Simulation summary

r²SCAN run on orthorhombic Ga4Cu5Sr2 (Fmmm) finished: quadrupole coupling size (Ga) = 33.0 MHz, highest NQR line (Ga) = 16.7 MHz
r²SCAN run on tetragonal InZrHfSc (P4/nmm) finished: quadrupole coupling size (Hf) = 141 MHz, highest NQR line (Hf) = 29.6 MHz, field gradient Vzz (Zr) = -4.79 ×10²¹ V/m², field gradient's asymmetry (Zr) = 0.05, quadrupole coupling size (Zr) = 20.4 MHz, highest NQR line (Zr) = 6.11 MHz
r²SCAN run on orthorhombic Cu2Pd8S (Immm) finished: quadrupole coupling size (S) = 5.21 MHz, highest NQR line (S) = 2.69 MHz
r²SCAN+rVV10 run on orthorhombic Na2KP (Pmmn) finished: quadrupole coupling size (Na) = 5.49 MHz, highest NQR line (Na) = 2.75 MHz, field gradient Vzz (P) = -1.70 ×10²¹ V/m², field gradient's asymmetry (P) = 0.86
r²SCAN run on orthorhombic Pd2BaSi (Pmmn) finished: quadrupole coupling size (Pd) = 217 MHz, highest NQR line (Pd) = 64.8 MHz, field gradient Vzz (Si) = 2.30 ×10²¹ V/m², field gradient's asymmetry (Si) = 0.08
r²SCAN run on rhombohedral Al3RuHf2 (R-3m) finished: quadrupole coupling size (Ru) = 46.5 MHz, highest NQR line (Ru) = 14.0 MHz, field gradient Vzz (Al) = -1.79 ×10²¹ V/m², field gradient's asymmetry (Al) = 0.10, quadrupole coupling size (Al) = 6.34 MHz, highest NQR line (Al) = 1.90 MHz
r²SCAN run on HfPdIn (P-62m) finished: quadrupole coupling size (In) = 111 MHz, highest NQR line (In) = 17.8 MHz
r²SCAN run on hexagonal NbNaB4 (P6/mmm) finished: quadrupole coupling size (Nb) = 36.2 MHz, highest NQR line (Nb) = 6.04 MHz, field gradient Vzz (B) = 0.95 ×10²¹ V/m², field gradient's asymmetry (B) = 0.00, quadrupole coupling size (B) = 0.933 MHz, highest NQR line (B) = 0.467 MHz
r²SCAN run on SrMgGa2 (Pnma) finished: quadrupole coupling size (Mg) = 5.77 MHz, highest NQR line (Mg) = 1.55 MHz
r²SCAN run on orthorhombic ZrScCuS4 (Imma) finished: quadrupole coupling size (Sc) = 4.69 MHz, highest NQR line (Sc) = 0.998 MHz, field gradient Vzz (Zr) = -2.15 ×10²¹ V/m², field gradient's asymmetry (Zr) = 0.81, quadrupole coupling size (Zr) = 9.14 MHz, highest NQR line (Zr) = 2.49 MHz
r²SCAN+rVV10 run on rhombohedral ZrCaSb2 (R-3m) finished: quadrupole coupling size (Zr) = 11.6 MHz, highest NQR line (Zr) = 3.49 MHz, field gradient Vzz (Sb) = -3.42 ×10²¹ V/m², field gradient's asymmetry (Sb) = 0.00, quadrupole coupling size (Sb) = 44.9 MHz, highest NQR line (Sb) = 13.5 MHz
r²SCAN run on orthorhombic Co5Mg2B4 (Fmmm) finished: quadrupole coupling size (B) = 1.10 MHz, highest NQR line (B) = 0.627 MHz
r²SCAN run on Ca3Ni2Cu2As4 (P-3m1) finished: quadrupole coupling size (Cu) = 46.6 MHz, highest NQR line (Cu) = 23.3 MHz
r²SCAN run on Cs2RbVO4 (P21/m) finished: quadrupole coupling size (V) = 1.52 MHz, highest NQR line (V) = 0.313 MHz
r²SCAN run on monoclinic NiZr2Sb (P21/m) finished: quadrupole coupling size (Sb) = 29.9 MHz, highest NQR line (Sb) = 8.10 MHz
r²SCAN run on hexagonal Zn9Pd2Ca (P6/mmm) finished: quadrupole coupling size (Pd) = 33.8 MHz, highest NQR line (Pd) = 10.1 MHz